Simulation summary

the gas-phase reaction CoMe(CO)4 → Co(CO)4 + Me was studied in r2SCAN-D4//PBE0-D3(BJ), where its bond dissociation enthalpy at 298 K equals 165.7 kJ/mol. the gas-phase reaction Sb(NiPr2)3 → Sb(NiPr2)2 + NiPr2 was studied in PBE0-D3(BJ) (remark: not checked against measurements), where its bond dissociation enthalpy at 298 K equals 187.8 kJ/mol and its reaction entropy at 298 K and 1 bar equals 233 J/(mol K). Within r2SCAN-D4//PBE0-D3(BJ), the gas-phase reaction SnMe3Et → SnMe3 + Et is found to have a bond dissociation enthalpy at 298 K of 243.2 kJ/mol. Within CCSD(T)//PBE0-D3(BJ), the gas-phase reaction Zr(OMe)4(py) → Zr(OMe)4 + pyridine (py: pyridine) (remark: not checked against measurements) is found to have a bond dissociation enthalpy at 298 K of 64.5 kJ/mol. Within ωB97M(2)//PBE0-D3(BJ), the gas-phase reaction YF → Y + F (remark: not checked against measurements) is found to have a bond dissociation enthalpy at 298 K of 675.2 kJ/mol. the gas-phase reaction ZrH3 → ZrH2 + H was studied in CCSD(T)//PBE0-D3(BJ) (remark: not checked against measurements; a ground state's spin is unsure), where its bond dissociation enthalpy at 298 K equals 311.1 kJ/mol. Within PBE0-D3(BJ), the gas-phase reaction Ge(OiPr)2 → Ge(OiPr) + OiPr (remark: not checked against measurements) is found to have a bond dissociation enthalpy at 298 K of 375.2 kJ/mol and a reaction entropy at 298 K and 1 bar of 185 J/(mol K). the gas-phase reaction InMe2(OiPr) → InMe(OiPr) + Me was studied in CCSD(T)//PBE0-D3(BJ) (remark: not checked against measurements), where its bond dissociation enthalpy at 298 K equals 259.7 kJ/mol. Within CCSD(T)//PBE0-D3(BJ), the gas-phase reaction Mo(OH)5 → Mo(OH)4 + OH (remark: not checked against measurements) is found to have a bond dissociation enthalpy at 298 K of 355.9 kJ/mol. Within CCSD(T)//PBE0-D3(BJ), the gas-phase reaction TiCl3(NH2) → TiCl2(NH2) + Cl is found to have a bond dissociation enthalpy at 298 K of 388.4 kJ/mol. Within CCSD(T)//PBE0-D3(BJ), the gas-phase reaction Ta(NEt)Br3 → Ta(NEt)Br2 + Br is found to have a bond dissociation enthalpy at 298 K of 407.8 kJ/mol. the gas-phase reaction ZrEt(NMe2)3 → Zr(NMe2)3 + Et was studied in r2SCAN-D4//PBE0-D3(BJ) (remark: not checked against measurements), where its bond dissociation enthalpy at 298 K equals 257.2 kJ/mol. the gas-phase reaction Mg(dmp)2 → Mg(dmp) + dmp (dmp: 3-dimethylaminopropyl) was studied in r2SCAN-D4//PBE0-D3(BJ) (remark: not checked against measurements), where its bond dissociation enthalpy at 298 K equals 292.5 kJ/mol. Within PBE0-D3(BJ), the gas-phase reaction OsO → Os + O (remark: not checked against measurements; spin-orbit coupling is treated only roughly; a ground state's spin is unsure) is found to have a bond dissociation enthalpy at 298 K of 496.4 kJ/mol and a reaction entropy at 298 K and 1 bar of 112 J/(mol K). Within ωB97M(2)//PBE0-D3(BJ), the gas-phase reaction BBr3(OH2) → BBr3 + H2O (remark: this method missed its lab check) is found to have a bond dissociation enthalpy at 298 K of 29.7 kJ/mol. Within r2SCAN-D4//PBE0-D3(BJ), the gas-phase reaction Zr(NMe2)3(iPr-amd) → Zr(NMe2)3 + iPr-amd (iPr-amd: N,N'-diisopropylacetamidinato) (remark: not checked against measurements) is found to have a bond dissociation enthalpy at 298 K of 421.6 kJ/mol. the gas-phase reaction BCl3(py) → BCl3 + pyridine (py: pyridine) was studied in ωB97M-V//PBE0-D3(BJ) (remark: this method missed its lab check), where its bond dissociation enthalpy at 298 K equals 111.8 kJ/mol, its Gibbs energy of reaction at 298 K and 1 bar equals 62 kJ/mol, its Gibbs energy of reaction at 500 K and 1 bar equals 27 kJ/mol and its Gibbs energy of reaction at 700 K and 1 bar equals -6 kJ/mol. the gas-phase reaction SiMe2(NH2)2 → SiMe(NH2)2 + Me was studied in r2SCAN-D4//PBE0-D3(BJ), where its bond dissociation enthalpy at 298 K equals 357.1 kJ/mol. the gas-phase reaction ZnMe(SMe) → ZnMe + SMe was studied in PBE0-D3(BJ) (remark: not checked against measurements), where its bond dissociation enthalpy at 298 K equals 319.1 kJ/mol and its reaction entropy at 298 K and 1 bar equals 139 J/(mol K). the gas-phase reaction Mn(hfac)2 → Mn(hfac) + hfac (hfac: hexafluoroacetylacetonato) was studied in ωB97M-V//PBE0-D3(BJ) (remark: not checked against measurements), where its bond dissociation enthalpy at 298 K equals 475.6 kJ/mol, its Gibbs energy of reaction at 298 K and 1 bar equals 411 kJ/mol, its Gibbs energy of reaction at 500 K and 1 bar equals 364 kJ/mol and its Gibbs energy of reaction at 700 K and 1 bar equals 318 kJ/mol. the gas-phase reaction GaBr → Ga + Br was studied in ωB97M(2)//PBE0-D3(BJ) (remark: not checked against measurements), where its bond dissociation enthalpy at 298 K equals 403.4 kJ/mol. Within PBE0-D3(BJ), the gas-phase reaction SiMe3(tBu) → SiMe3 + tBu is found to have a bond dissociation enthalpy at 298 K of 320.5 kJ/mol and a reaction entropy at 298 K and 1 bar of 206 J/(mol K). the gas-phase reaction AlCl3(NH3) → AlCl3 + NH3 was studied in ωB97M(2)//PBE0-D3(BJ) (remark: this method missed its lab check), where its bond dissociation enthalpy at 298 K equals 155.3 kJ/mol. the gas-phase reaction Y(triaz)3 → Y(triaz)2 + triaz (triaz: 1,3-diisopropyltriazenido) was studied in ωB97M(2)//PBE0-D3(BJ) (remark: not checked against measurements; the functionals disagree widely), where its bond dissociation enthalpy at 298 K equals 505.6 kJ/mol. Within ωB97M(2)//PBE0-D3(BJ), the gas-phase reaction AlMe2(NEtMe) → AlMe(NEtMe) + Me (remark: not checked against measurements) is found to have a bond dissociation enthalpy at 298 K of 354.4 kJ/mol. Within CCSD(T)//PBE0-D3(BJ), the gas-phase reaction MnI(CO)5 → Mn(CO)5 + I (remark: a large T1 diagnostic) is found to have a bond dissociation enthalpy at 298 K of 233.0 kJ/mol. Within CCSD(T)//PBE0-D3(BJ), the gas-phase reaction SiCl3(NEt2) → SiCl2(NEt2) + Cl is found to have a bond dissociation enthalpy at 298 K of 458.6 kJ/mol. Within r2SCAN-D4//PBE0-D3(BJ), the gas-phase reaction SiH3(NHMe) → SiH3 + NHMe (remark: not checked against measurements) is found to have a bond dissociation enthalpy at 298 K of 365.6 kJ/mol. Within r2SCAN-D4//PBE0-D3(BJ), the gas-phase reaction Pt(dmap)2 → Pt(dmap) + dmap (dmap: 1-dimethylamino-2-propoxo) (remark: not checked against measurements) is found to have a bond dissociation enthalpy at 298 K of 487.6 kJ/mol. Within PBE0-D3(BJ), the gas-phase reaction Si(CF3)(NMe2)3 → Si(NMe2)3 + CF3 is found to have a bond dissociation enthalpy at 298 K of 362.8 kJ/mol and a reaction entropy at 298 K and 1 bar of 190 J/(mol K). the gas-phase reaction Ni(acnac)2 → Ni(acnac) + acnac (acnac: 4-methylamino-3-penten-2-onato) was studied in r2SCAN-D4//PBE0-D3(BJ) (remark: not checked against measurements; a ground state's spin is unsure), where its bond dissociation enthalpy at 298 K equals 368.0 kJ/mol. Within r2SCAN-D4//PBE0-D3(BJ), the gas-phase reaction MgEtCl → MgCl + Et (remark: not checked against measurements) is found to have a bond dissociation enthalpy at 298 K of 207.0 kJ/mol.